DFT results

formula, space group, method, result, observed
infinite-layer barium cuprate, -, HSE06, largest absolute integrated magnetization in any Cu atomic sphere 0.63 μB, -
YVF₇, No. 14, HSE06, largest absolute integrated magnetization in any V atomic sphere 0.77 μB, -
FeSe₂O₅, No. 60, HSE06, largest absolute integrated magnetization in any Fe atomic sphere 3.51 μB, -
TlCaCrCl₆, No. 163, HSE06, largest absolute integrated magnetization in any Cr atomic sphere 2.78 μB, -
Li₄CrMoO₆, No. 5, HSE06, largest absolute integrated magnetization in any Cr atomic sphere 2.42 μB; largest absolute integrated magnetization in any Mo atomic sphere 0.50 μB, -
K2MnF4, I4/mmm, HSE06, largest absolute integrated magnetization in any Mn atomic sphere 4.23 μB, "ordered moment 4.54 μB (K2NiF4 type, single crystal, for Mn, 4.2 K, neutron scattering)"
Na2VF6, C2/m, HSE06, largest absolute integrated magnetization in any V atomic sphere 0.79 μB, -
Nb₂Se₃, No. 156, HSE06, largest absolute integrated magnetization in any Nb atomic sphere 0.20 μB, -
Fr₂LiCeBr₆, No. 225, HSE06, largest absolute integrated magnetization in any Ce atomic sphere 0.99 μB, -
Sr₈Rh₃TaO₁₆, No. 82, HSE06, largest absolute integrated magnetization in any Rh atomic sphere 0.56 μB; largest absolute integrated magnetization in any O atomic sphere 0.10 μB, -
BaVMoO₆, No. 5, HSE06, largest absolute integrated magnetization in any V atomic sphere 0.78 μB, -
Na₄Cu₃FeO₈, No. 166, HSE06, largest absolute integrated magnetization in any Fe atomic sphere 4.05 μB; largest absolute integrated magnetization in any Cu atomic sphere 1.06 μB; largest absolute integrated magnetization in any O atomic sphere 0.46 μB, -
Ag2CuCdCl6, P1, HSE06, largest absolute integrated magnetization in any Cu atomic sphere 0.66 μB, -
Na2Cu3(SeO3)4·4H2O, P21/c, HSE06, largest absolute integrated magnetization in any Cu atomic sphere 0.78 μB, -
CsVBr₃, No. 194, HSE06, largest absolute integrated magnetization in any V atomic sphere 2.55 μB, "ordered moment 1.87 μB (CsNiCl3 type, for V, neutron diffraction)"
PdAuTeO₆, No. 15, HSE06, largest absolute integrated magnetization in any Au atomic sphere 0.50 μB, -